elementary step cyclo[C(CHCH2)CHCHCHCH]_ads → cyclo[C(CHCH)CHCHCHCH]_ads + H_ads at the Al-terminated RuAl(100) surface / optB88-vdW//rev-vdW-DF2 (remark: the same calculation in rev-vdW-DF2 missed its lab check) / activation energy from the adsorbed reactant 1.42 eV
gas-phase dissociative ionization e⁻ + GaCl2(NMe2) → GaCl2⁺ + NMe2 + 2 e⁻ / B2GP-PLYP-D3(BJ)//ωB97X-D3(BJ) (remark: not checked against measurements) / thermochemical threshold at 0 K 11.35 eV